At the r2SCAN+D3(BJ) level, Mg2SiGeSe6 (space group R3, no. 146) shows a conduction-band effective mass of 0.36 m0.
At the MS1 level, Sc2ZnGeO6 (space group R-3, no. 148) shows a conduction-band effective mass of 0.53 m0.
According to r2SCAN+D3(BJ)-ATM, NaScAg2Cl6 (space group R3, no. 146) (remark: doubtful) has a conduction-band effective mass of 3.01 m0.
At the r2SCAN level, HgPb4S5 (space group R-3m, no. 166) (remark: doubtful) shows a conduction-band effective mass of 0.25 m0.
According to r2SCAN, OsSi4Sb4 (space group P1) (remark: doubtful) has a conduction-band effective mass of 0.25 m0.
According to mTASK, SrZnAsI (space group R-3m, no. 166) has a conduction-band effective mass of 0.16 m0.
At the PBEsol+SOC level, SrAg2Te2 (space group P-3m1) shows a conduction-band effective mass of 0.08 m0.
According to mTASK, SrMg2Zr3N6 (space group C2/m, no. 12) (remark: doubtful) has a conduction-band effective mass of 0.37 m0.
At the PBEsol level, Sc4La3BiO12 (space group P1, no. 1) shows a conduction-band effective mass of 0.86 m0.
At the PBEsol level, AuReO4 (space group I-4, no. 82) shows a conduction-band effective mass of 0.99 m0.
At the r2SCAN level, Li2InO2F (space group P-3m1, no. 164) shows a conduction-band effective mass of 0.50 m0.
At the LDA level, MgAgCl3 (space group R-3, no. 148) shows a conduction-band effective mass of 0.31 m0.